Calculations on Ti substituting for Cu in amorphous Cu50Ta50 (average over sites) with PBEsol on r2SCAN geometries (remark: not checked against measurements; a learned potential made the glass; only 1 site gave a value; sites were chosen for an easy hop of the host's atom) yield a binding energy to a neighbouring Cu vacancy (positive if they attract) of -0.14 eV.